## polar orthorhombic (Pca21) HfO2 with Nd on 6.25% of the cation sites and compensating vacancies on 1.56% of the O sites, (001) film at 0% biaxial strain, one quasi-random Hf30Nd2O63 cell, uniform polarization reversal with oxygen crossing the cation planes, through Pbcm
HSE06 on r2SCAN+rVV10 geometries results
remark: 4f levels left out
computed band gap (at the transition state): 4.92 eV